According to PBEsol on r²SCAN geometries, an extra Mo atom in amorphous Hf2Si2O5N2 (Fermi level at mid-gap) (remark: not checked against measurements; a learned potential made the glass) has a thermodynamically stable charge state of 2 e.

According to PBEsol on r²SCAN geometries, Rh_i in amorphous Hf2Si2O5N2 (Fermi level at mid-gap) (remark: not checked against measurements; a learned potential made the glass) has a thermodynamically stable charge state of 1 e.

According to r²SCAN+rVV10 on r²SCAN geometries, Sc dissolved interstitially in amorphous silicon nitride SiN:H with 20% H (Fermi level at mid-gap) (remark: not checked against measurements; the glass is a bond-switching model; the guest binds to a flaw of the glass in some cells) has a thermodynamically stable charge state of 1 e.

At the HSE06 on r²SCAN geometries level, interstitial O at the As core of the 90° Shockley partial in GaAs (F-43m) (Burgers vector 1/6⟨112⟩, line along ⟨110⟩, glide plane (111), core structure: glide set, with the double-period reconstruction, one defect per 16.0 Å of line) (remark: not checked against measurements) shows a most stable charge state at the dislocation core with the Fermi level at mid-gap of 0.00 e, a most stable charge state in the bulk with the Fermi level at mid-gap of 0.00 e, a 0/-2 charge-state transition energy at the dislocation core, referenced to the bulk valence band edge of 0.75 eV, a -2/-3 charge-state transition energy at the dislocation core, referenced to the bulk valence band edge of 1.02 eV and a Fermi level above the bulk VBM at which the defect in the bulk changes between charge states 0 and -2 of 1.26 eV.

At the HSE06 on r²SCAN geometries level, Sn_i in amorphous Si4O5N2 (Fermi level at mid-gap) (remark: not checked against measurements; a learned potential made the glass; no lower charge was tried) shows a thermodynamically stable charge state of 0.00 e.

At the HSE06 on r²SCAN geometries level, chromium on the silicon sublattice at the Si core of a vacancy-type Frank partial in SiC (P63mc, no. 186) (4H polytype, Burgers vector 1/4[0001], line along ⟨11-20⟩, fault plane (0001), lowest core structure found, one defect per 12.3 Å of line) (remark: not checked against measurements) shows a most stable charge state at the dislocation core with the Fermi level at mid-gap of -1 e, a most stable charge state in the bulk with the Fermi level at mid-gap of 0.00 e, a 0/-1 charge-state transition energy at the dislocation core, referenced to the bulk valence band edge of 1.41 eV, a Fermi level above the bulk VBM at which the defect in the bulk changes between charge states +1 and 0 of 0.03 eV, a Fermi level above the bulk VBM at which the defect in the bulk changes between charge states 0 and -1 of 2.38 eV and a Fermi level above the bulk VBM at which the defect in the bulk changes between charge states -1 and -2 of 3.01 eV.

According to HSE06 on r²SCAN geometries, substitutional Mn on the Si site at the 90° Shockley partial dislocation in Si (Fd-3m, no. 227) (Burgers vector 1/6⟨112⟩, line along ⟨110⟩, glide plane (111), core structure: glide set, with the double-period reconstruction, one defect per 15.4 Å of line) (remark: not checked against measurements) has a most stable charge state at the dislocation core with the Fermi level at mid-gap of -1 e, a most stable charge state in the bulk with the Fermi level at mid-gap of 0.00 e, a 0/-1 charge-state transition energy at the dislocation core, referenced to the bulk valence band edge of 0.44 eV, a Fermi level above the bulk VBM at which the defect in the bulk changes between charge states +1 and 0 of 0.26 eV, a Fermi level above the bulk VBM at which the defect in the bulk changes between charge states 0 and -1 of 0.61 eV and a Fermi level above the bulk VBM at which the defect in the bulk changes between charge states -1 and -2 of 1.00 eV.

According to r²SCAN+rVV10 on r²SCAN geometries, an extra Hf atom in amorphous HfO2 (Fermi level at mid-gap) (remark: not checked against measurements; a learned potential made the glass) has a thermodynamically stable charge state of 4 e.

At the r2SCAN level, an extra Ti atom in amorphous HfO2 (Fermi level at mid-gap) (remark: not checked against measurements; a learned potential made the glass) shows a thermodynamically stable charge state of 4 e.

At the PBEsol on r²SCAN geometries level, Ag_i in amorphous Al2O3 (Fermi level at mid-gap) (remark: not checked against measurements; a learned potential made the glass) shows a thermodynamically stable charge state of 1 e.

According to HSE06 on r²SCAN geometries, Cu interstitial at the As core of the perfect 60° dislocation in AlAs (F-43m, no. 216) (Burgers vector 1/2⟨110⟩, line along ⟨110⟩, glide plane (111), core structure: glide set, with a 5/7 ring and a single period, one defect per 16.1 Å of line) (remark: not checked against measurements) has a most stable charge state at the dislocation core with the Fermi level at mid-gap of 1 e and a most stable charge state in the bulk with the Fermi level at mid-gap of 1 e.

According to HSE06 on r²SCAN geometries, Te-site N at the 30° Cd-core Shockley partial in CdTe (F-43m, no. 216) (Burgers vector 1/6⟨112⟩, line along ⟨110⟩, glide plane (111), core structure: glide set, unreconstructed, one defect per 18.5 Å of line) (remark: not checked against measurements) has a most stable charge state at the dislocation core with the Fermi level at mid-gap of -1 e and a most stable charge state in the bulk with the Fermi level at mid-gap of -1 e.

According to HSE06 on r²SCAN geometries, N on C's site at the 90° Shockley partial in C (Fd-3m) (Burgers vector 1/6⟨112⟩, line along ⟨110⟩, glide plane (111), core structure: glide set, with the double-period reconstruction, one defect per 10.1 Å of line) (remark: not checked against measurements) has a most stable charge state at the dislocation core with the Fermi level at mid-gap of 0.00 e, a most stable charge state in the bulk with the Fermi level at mid-gap of 1 e, a +1/0 charge-state transition energy at the dislocation core, referenced to the bulk valence band edge of 1.63 eV, a 0/-1 charge-state transition energy at the dislocation core, referenced to the bulk valence band edge of 3.61 eV, a Fermi level above the bulk VBM at which the defect in the bulk changes between charge states +1 and 0 of 3.43 eV and a Fermi level above the bulk VBM at which the defect in the bulk changes between charge states 0 and -1 of 4.57 eV.